RPBE//rev-vdW-DF2 gives H2 adsorbed on Ir(100) (remark: the same calculation in rev-vdW-DF2 missed its lab check; some starts fell apart, so it may be short-lived) a ΔE$_{ads}$ (negative for stable adsorption) of 0.03 eV.